DFT results

| compound | space group | system | functional | result |
|---|---|---|---|---|
| O1-nickel dioxide | P-3m1, #164 | - | r²SCAN+rVV10 | hole mass (harmonic mean over directions) 3.374 m_e |
| HfZrNi4Si4 | Cmmm, #65 | 1 + 1 superlattice | LAK | density of states within about 0.4 eV of the Fermi level 0.555 states/eV per atom |